First-principles data

Compound, Symmetry, Case, Method, Result
Hg5ZnS2Te4, P3m1, -, r²SCAN, lowest optical phonon at the zone centre (negative if imaginary) 12.25 cm⁻¹
Sr6S5Se, C2/m, "(001) biaxial strain, ε = +2.25%", GGA-PBEsol, lowest optical phonon at the zone centre (negative if imaginary) 91.42 cm⁻¹
Ga4NP3, R3m, -, r²SCAN, lowest optical phonon at the zone centre (negative if imaginary) 68.36 cm⁻¹
NiAuCu2Sn8, I4/mmm, -, GGA-PBEsol, lowest optical phonon at the zone centre (negative if imaginary) 52.83 cm⁻¹
Cd2SSe, I-42d, -, HSE06, lowest optical phonon at the zone centre (negative if imaginary) 50.49 cm⁻¹
AgScGa, P63/mmc, -, PET-OMat-S (machine-learned potential), lowest optical phonon at the zone centre (negative if imaginary) -62.85 cm⁻¹
inverse Heusler Fe2CoGa, -, -, PET-OMat-S (machine-learned potential), lowest optical phonon at the zone centre (negative if imaginary) 205.4 cm⁻¹
LuScB2O6, R-3, +1% axial strain in the [0001] direction, GGA-PBEsol, lowest optical phonon at the zone centre (negative if imaginary) 120.9 cm⁻¹
TaRh2, Cmmm, -, r²SCAN, lowest optical phonon at the zone centre (negative if imaginary) 86.68 cm⁻¹
Au4AgIn, C2/m, +0.8% axial strain in the [001] direction, HSE06, lowest optical phonon at the zone centre (negative if imaginary) 41.05 cm⁻¹
TiBC, P63/mmc, -, GGA-PBEsol, lowest optical phonon at the zone centre (negative if imaginary) 177.4 cm⁻¹; resistivity from phonons at 300 K (in the basal plane) 25.48 μΩ cm; resistivity from phonons at 300 K (along c) 23.06 μΩ cm; electron-phonon coupling constant λ 1.280; electrons' mean free path at 300 K 2.721 nm
wurtzite SiGe, P63mc, +2.4% shear strain between [11-20] and [0001], r²SCAN, lowest optical phonon at the zone centre (negative if imaginary) 77.29 cm⁻¹